Computed values

- ZrTiN$_2$ in P4/mmm: DFT-PBEsol average DOS within approximately ±0.4 eV of the Fermi level 0.408 states/eV per atom
- modderite (cobalt arsenide), (010)-oriented surface, d$_{slab}$ = 7.0 Å: DFT-PBE magnetic moment per atom 0.08 μB per atom
- calcium diazenide in I4/mmm, neutral N monovacancy, nitrogen-rich, 24 atoms/cell: PET-MAD-S 1.6 (machine-learned potential) energy of formation 0.41 eV
- Sc$_3$InGa$_2$N$_6$ in C2/m: MACE-MPA-0 (machine-learned potential) (remark: doubtful: the cell and its end members may not have kept one structure) mixing enthalpy with respect to P4/mmm ScInN$_2$ and P4/mmm ScGaN$_2$ 0.775 meV per atom
- Li$_4$SrN$_2$ in I4$_1$/amd: vdW-DF-cx calculated E$_g$ 1.00 eV
- HfZrNbN3 in Imm2: PET-OMAD-S (machine-learned potential) polycrystalline shear modulus in the Voigt-Reuss-Hill approximation 139.5 GPa, modulus of elasticity (Hill average) 355.1 GPa, Poisson's ratio (Voigt–Reuss–Hill average) 0.273, aggregate compressional wave velocity V$_P$ 6.689 km s⁻¹, isotropic aggregate V$_S$ 3.740 km s⁻¹, Debye temperature Θ$_D$ from the average sound velocity 553.6 K
- Fe$_2$STe, freestanding sheet: DFT-PBEsol (remark: doubtful) average DOS within approximately ±0.4 eV of the Fermi level 0.723 states/eV per atom
- Ge$_5$STe$_4$ in Cm, neutral Te monovacancy (site 4 of 4), 30-atom cell, μ$_i$ = μ$_i$(pure element): rev-vdW-DF2 (remark: doubtful: it includes the strain energy of another functional's geometry) energy of formation 2.47 eV